Computed values

Task: estimate the r2SCAN result for Zr4CoNiP2 (space group Pm).
Answer: Zr 4d PDOS at EF (states/eV/Zr atom) 0.72, Co 3d PDOS at EF (states/eV/Co atom) 0.65, Ni 3d PDOS at EF (states/eV/Ni atom) 0.43 and P 3p PDOS at EF (states/eV/P atom) 0.10

Q: What does r2SCAN+rVV10 shifted to the HSE06 gap give for monoclinic C12H11Br4NO2 (space group P21)?
A: The long-wavelength limit of the optical refractive index n∞ is 1.73, the electronic part of the relative permittivity (εel) is 2.99, the RI at 589 nm is 1.75, the birefringence in the long-wavelength limit is 0.044, the Δn at 589 nm is 0.049 and the constringence is 45.